Simulation summary

| Crystal | Case | Functional | Remark | Net s spin on the atom (in its PAW sphere) [electrons] | Net p spin on the atom (in its PAW sphere) [electrons] | Net d spin on the atom (in its PAW sphere) [electrons] |
|---|---|---|---|---|---|---|
| low-density a-InGaZnO4 (ρ = 4.75 g/cm³) | Zn atom (neighbours O at 1.87, 1.95 and 1.97 Å; nearest metal In at 2.98 Å; 2.03 Å from the defect) at an O vacancy (charge +1; the missing O was bonded to 1 In, 1 Ga and 1 Zn; nearest metals In at 1.8 Å, Zn at 2.0 Å, Ga at 2.8 Å, In at 3.6 Å and Zn at 4.0 Å) | LAK on r2SCAN geometries | a learned potential made the glass; this form is never the stable one in HSE06 | 0.005 | 0.023 | 0.018 |